Calculated properties

Calculations on the gas-phase proton-transfer reaction AlCl₃ + CH₃CH₂OH → Al(CH₃CH₂O)Cl₂ + HCl with PW6B95-D3(BJ)//ωB97X-D3(BJ) yield a reaction enthalpy at 298 K of 14.3 kJ/mol.
With CCSD(T)//ωB97X-D3(BJ), we obtain for the vapor-phase ligand metathesis of InF₃ with SiCl(CH₃)₃ giving InClF₂ and SiF(CH₃)₃ (remark: not checked against measurements) a reaction enthalpy at 298 K of -103.4 kJ/mol.
With ωB97M-V//ωB97X-D3(BJ), we obtain for the metathesis reaction YCl₃(g) + SiH₃N(CH₃)₂(g) → Y(N(CH₃)₂)Cl₂(g) + SiH₃Cl(g) (remark: not checked against measurements) a reaction enthalpy at 298 K of 68.0 kJ/mol, a Gibbs energy of reaction at 100 °C and 1 bar of 70.7 kJ/mol, a Gibbs energy of reaction at 200 °C and 1 bar of 71.9 kJ/mol, a Gibbs energy of reaction at 300 °C and 1 bar of 73.1 kJ/mol and a Gibbs energy of reaction at 400 °C and 1 bar of 74.3 kJ/mol.
With ωB97M-V//ωB97X-D3(BJ), we obtain for the gas-phase protolysis Si(CH3)2(N(CH3)2)(OH) + H2O → Si(CH3)(N(CH3)2)(OH)2 + CH4 a reaction enthalpy at 298 K of -116.4 kJ/mol, a Gibbs energy of reaction at 100 °C and 1 bar of -112.5 kJ/mol, a Gibbs energy of reaction at 200 °C and 1 bar of -111.2 kJ/mol, a Gibbs energy of reaction at 300 °C and 1 bar of -109.9 kJ/mol and a Gibbs energy of reaction at 400 °C and 1 bar of -108.4 kJ/mol.
With PW6B95-D3(BJ)//ωB97X-D3(BJ), we obtain for the gas-phase ligand exchange Mo(CH2CHCH2)Cp(CO)2 + Al(CH3)2Cl → MoCpCl(CO)2 + Al(CH2CHCH2)(CH3)2 (remark: not checked against measurements) a reaction enthalpy at 298 K of 173.2 kJ/mol.
With CCSD(T)//ωB97X-D3(BJ), we obtain for the gas-phase protolysis Al(CH3CH(CH3)O)(CH3)2 + N2H4 → Al(CH3CH(CH3)O)(NH2NH)(CH3) + CH4 a reaction enthalpy at 298 K of -97.1 kJ/mol.
With ωB97M-V//ωB97X-D3(BJ), we obtain for the gas-phase proton-transfer reaction Nb(CH₃O)₅ + HCOOH → Nb(CH₃O)₄(HCOO) + CH₃OH (remark: this method missed its lab check on transition metals' reaction enthalpies) a reaction enthalpy at 298 K of -46.7 kJ/mol, a Gibbs energy of reaction at 100 °C and 1 bar of -40.4 kJ/mol, a Gibbs energy of reaction at 200 °C and 1 bar of -39.0 kJ/mol, a Gibbs energy of reaction at 300 °C and 1 bar of -37.7 kJ/mol and a Gibbs energy of reaction at 400 °C and 1 bar of -36.4 kJ/mol.
Calculations on the gas-phase proton-transfer reaction Si(OCH₃)₄ + HI → SiI(OCH₃)₃ + CH₃OH with r2SCAN-D4//ωB97X-D3(BJ) yield a reaction enthalpy at 298 K of 30.7 kJ/mol.
Calculations on the gas-phase abstraction reaction between Sn(N(CH₃)₂)4 and CH₃ producing Sn(CH₃NCH₂)(N(CH₃)₂)3 plus CH₄ with r2SCAN-D4//ωB97X-D3(BJ) yield a reaction enthalpy at 298 K of -62.0 kJ/mol.
Calculations on the homogeneous gas-phase step V(N(CH₃)₂)4 + H ⟶ H₂ + V(CH₃NCH₂)(N(CH₃)₂)3 with PW6B95-D3(BJ)//ωB97X-D3(BJ) (remark: the same calculation in ωB97M-V missed its lab check on transition metals' reaction enthalpies; a ground state's spin is unsure) yield a reaction enthalpy at 298 K of -99.2 kJ/mol.
Calculations on the vapor-phase ligand metathesis of B(CH₃)₃ with SiCl(CH₃)₃ giving BCl(CH₃)₂ and Si(CH₃)₄ with CCSD(T)//ωB97X-D3(BJ) (remark: not checked against measurements) yield a reaction enthalpy at 298 K of 14.3 kJ/mol.
With PW6B95-D3(BJ)//ωB97X-D3(BJ), we obtain for the gas-phase proton-transfer reaction MoBr₄ + CH₃OH → Mo(CH₃O)Br₃ + HBr (remark: the same calculation in ωB97M-V missed its lab check on transition metals' reaction enthalpies) a reaction enthalpy at 298 K of 25.5 kJ/mol.
Calculations on the gas-phase conversion of WO₂Cl₂ to WO₂(SiCl₃)Cl via silylation by SiHCl₃ with release of HCl with r2SCAN-D4//ωB97X-D3(BJ) (remark: not checked against measurements) yield a reaction enthalpy at 298 K of 130.3 kJ/mol.
Calculations on the gas-phase ligand exchange Cu(dmap)2 + AlH(CH3)2 → CuH(dmap) + Al(dmap)(CH3)2 (dmap: 1-dimethylamino-2-propoxide) with ωB97M-V//ωB97X-D3(BJ) (remark: not checked against measurements) yield a reaction enthalpy at 298 K of -90.3 kJ/mol, a Gibbs energy of reaction at 100 °C and 1 bar of -93.8 kJ/mol, a Gibbs energy of reaction at 200 °C and 1 bar of -95.9 kJ/mol, a Gibbs energy of reaction at 300 °C and 1 bar of -98.1 kJ/mol and a Gibbs energy of reaction at 400 °C and 1 bar of -100.6 kJ/mol.
Calculations on the bimolecular gas-phase abstraction step CF₃ + Al(C₂H₅)₃ → CHF₃ + Al(CH₃CH)(C₂H₅)₂ with CCSD(T)//ωB97X-D3(BJ) yield a reaction enthalpy at 298 K of -60.8 kJ/mol.
With PBE0-D3(BJ)//ωB97X-D3(BJ), we obtain for the vapor-phase ligand metathesis of SiH₂I₂ with Al(C₂H₅)₃ giving SiH₂ICH₂CH₃ and Al(C₂H₅)₂I (remark: not checked against measurements) a reaction enthalpy at 298 K of -103.0 kJ/mol.
Calculations on the gas-phase proton-transfer reaction Ti(CH₃O)Br₃ + CH₃OH → Ti(CH₃O)₂Br₂ + HBr with PW6B95-D3(BJ)//ωB97X-D3(BJ) (remark: the same calculation in ωB97M-V missed its lab check on transition metals' reaction enthalpies) yield a reaction enthalpy at 298 K of 3.0 kJ/mol.
With PBE0-D3(BJ)//ωB97X-D3(BJ), we obtain for the bimolecular gas-phase abstraction step GeH₃ + SiF₄ → GeH₃F + SiF₃ a reaction enthalpy at 298 K of 143.0 kJ/mol.
Calculations on the oxidative addition RhCl₃(g) + N₂H₄(g) → Rh(NH₂)₂Cl₃(g) with PBE0-D3(BJ)//ωB97X-D3(BJ) (remark: the same calculation in ωB97M-V missed its lab check on transition metals' reaction enthalpies; a ground state's spin is unsure) yield a reaction enthalpy at 298 K of -154.9 kJ/mol.
With ωB97M-V//ωB97X-D3(BJ), we obtain for the gas-phase protolysis TiBr2Cl2 + HCl → TiBrCl3 + HBr (remark: this method missed its lab check on transition metals' reaction enthalpies) a reaction enthalpy at 298 K of -1.3 kJ/mol, a Gibbs energy of reaction at 100 °C and 1 bar of -1.1 kJ/mol, a Gibbs energy of reaction at 200 °C and 1 bar of -1.3 kJ/mol, a Gibbs energy of reaction at 300 °C and 1 bar of -1.5 kJ/mol and a Gibbs energy of reaction at 400 °C and 1 bar of -1.7 kJ/mol.
Calculations on the bimolecular gas-phase insertion step SiF₂ + HfI₄ → Hf(SiF₂I)I₃ with r2SCAN-D4//ωB97X-D3(BJ) (remark: the same calculation in ωB97M-V missed its lab check on transition metals' reaction enthalpies; the bond is only partly broken in the product) yield a reaction enthalpy at 298 K of -54.1 kJ/mol.
With CCSD(T)//ωB97X-D3(BJ), we obtain for the formation of Al(CH₂)(CH₃)Cl and HF from Al(CH₃)₂Cl and a free F atom via gas-phase abstraction a reaction enthalpy at 298 K of -155.2 kJ/mol.
With PW6B95-D3(BJ)//ωB97X-D3(BJ), we obtain for the gas-phase proton-transfer reaction WO₂(NH₂)Cl + NH₃ → WO₂(NH₂)₂ + HCl (remark: the same calculation in ωB97M-V missed its lab check on transition metals' reaction enthalpies) a reaction enthalpy at 298 K of 55.6 kJ/mol.
Calculations on the oxidative addition RhH(PF₃)₃(g) + CH₄(g) → RhH₂(CH₃)(PF₃)₃(g) with PW6B95-D3(BJ)//ωB97X-D3(BJ) (remark: the same calculation in ωB97M-V missed its lab check on transition metals' reaction enthalpies) yield a reaction enthalpy at 298 K of 61.3 kJ/mol.